Computed values

Calculations on interstitial Cl (Cl(i)) diffusion in cubic Ni3Si in Pm-3m, no. 221 with r2SCAN+rVV10 on rescaled r2SCAN geometries (remark: not checked against measurements; the small cell strains the interstitial, raising its energy; the small cell strains the saddle, raising its energy; reaching this path from the most stable site may cost more) yield a migration barrier for 3D diffusion without ZPE correction of 0.14 eV and an activation energy for three-dimensional migration including r2SCAN zero-point energy of 0.12 eV.